Simulation summary

Task: estimate the r2SCAN+rVV10 result for the band of the O-H stretch of weakly hydrogen-bonded OH bonded to Si (the lower in wavenumber of 2 such; one mode per cell) at the reacting site before the step O-H* + Si(nPr)Cl3 → O-SiCl3* + C3H8 on Q³ α-cristobalite SiO₂(101) surface (4.9 SiOH nm⁻²) (1.6 nm² surface cell) (remark: such values missed their lab check in r2SCAN+rVV10; rough for a hydrogen-bonded group).
Answer: ν_anh (Morse estimate) 3500 cm-1

Q: What does r2SCAN+rVV10 give for the band of the O-H stretch of hydrogen-bonded OH bonded to two Hf (3 modes per cell) at the reacting site before the step O-H* + TaCl5 → O-TaCl4* + HCl on hydroxylated (1̄11)-oriented monoclinic HfO₂ surface with 2.3 × 10¹⁴ terminal and 2.3 × 10¹⁴ bridging OH per cm² (1.3 nm² surface cell) (remark: such values missed their lab check in r2SCAN+rVV10; rough for a hydrogen-bonded group)?
A: The ν_anh (Morse estimate) is 2809 cm-1.

Q: What does r2SCAN+rVV10 give for the band of the antisymmetric N-H stretch of weakly hydrogen-bonded NH2 bonded to Si (one mode per cell) at the reacting site before the step N-H* + SiHCl3 → N-SiHCl2* + HCl on β-Si₃N₄(0001) with 6.0 NH₂/nm² and 6.0 NH/nm² (1.5 nm² surface cell) (remark: such values missed their lab check in r2SCAN+rVV10; rough for a hydrogen-bonded group)?
A: The ν_anh (Morse estimate) is 3442 cm-1.

Task: estimate the r2SCAN+rVV10 result for the band of the O-H stretch of hydrogen-bonded OH bonded to three Mg (the lower in wavenumber of 2 such; one mode per cell) at the reacting site after the step O-H* + Hf(NMe2)4 → O-Hf(NMe2)3* + HNMe2 on hydroxylated MgO(111), with 13.1 bridging OH per nm² (0.9 nm² cell) (remark: such values missed their lab check in r2SCAN+rVV10; the product may have lower forms; rough for a hydrogen-bonded group).
Answer: ν_anh (Morse estimate) 3189 cm-1

Task: estimate the r2SCAN+rVV10 result for the band of the symmetric N-H stretch of weakly hydrogen-bonded NH2 bonded to Al (2 modes per cell) at the reacting site before the step N-H* + N-Hf(NH2)3* → (N)2Hf(NH2)2* + NH3 (earlier: HfCl4 binds at N-H and loses Cl as HCl, then NH3 replaces the grafted group's Cl with NH2, releasing HCl (three times)) on saturated AlN(101̄0) with one Al–NH₂ bond per topmost Al and one N–H bond per topmost N (0.9 nm² surface cell) (remark: rough for a hydrogen-bonded group).
Answer: ν_anh (Morse estimate) 3294 cm-1

Q: What does r2SCAN+rVV10 give for the band of the O-H stretch of hydrogen-bonded OH bonded to Ga and In (one mode per cell) at the reacting site before the step O-H* + O-AlMe2* → (O)2AlMe* + CH4 (earlier: AlMe3 monomer binds at O-H and loses Me as CH4) on a-InGaZnO₄ surface at a coverage of 6.9 OH/nm² (1.2 nm² surface cell) (remark: such values missed their lab check in r2SCAN+rVV10; one small patch, and a learned potential made the glass; noisy force constants; rough for a hydrogen-bonded group)?
A: The ν_anh (Morse estimate) is 3203 cm-1.

Q: What does r2SCAN+rVV10 give for the band of the O-H stretch of weakly hydrogen-bonded OH bonded to three La (the lower in wavenumber of 2 such; one mode per cell) at the reacting site after the step O-H* + HfCl4 → O-HfCl3* + HCl on hydroxylated h-La₂O₃(0001) slab carrying 10.0 OH groups per nm² (1.2 nm² surface cell) (remark: such values missed their lab check in r2SCAN+rVV10; one of several forms of this termination; the product may have lower forms; rough for a hydrogen-bonded group)?
A: The ν_anh (Morse estimate) is 3480 cm-1.

Task: estimate the r2SCAN+rVV10 result for the band of the S-H stretch of weakly hydrogen-bonded SH2 bonded to Zn (the 2nd highest in wavenumber of 3 such; one mode per cell) at the reacting site before the step S-H* + SiMe3(NMe2) → S-SiMe3* + HNMe2 on H₂S-covered zinc-blende ZnS(110) (one molecule per topmost Zn, degree of dissociation into SH and H equal to 1/3) (1.2 nm² surface cell) (remark: rough for a hydrogen-bonded group).
Answer: ν_anh (Morse estimate) 2240 cm-1